Simulation summary

Ge(100)-(2×1) with two H atoms per dimer, one at each end, surface Ge atom (bonded to H and 2 Ge, and to C of the adsorbate; 0.1 Å above the adsorbate-free surface's top heavy atom) beside reacted GaMe3 (split into C2H6Ga (on Ge) and CH3 (on Ge)), coverage 0.78 × 10¹⁴ cm⁻²
functional: HSE06 ΔSCF on r2SCAN+rVV10 geometries
remark: its lab check passed, but had no case like this; a 3p hole stands in for the 3d one; other products may be lower
Ge 3d5/2 core ionization energy (relative to the vacuum level of the surface with no adsorbate, calibrated using one experimental peak): 34.12 eV
Ge 3d5/2 binding energy shift relative to the substrate peak: 0.42 eV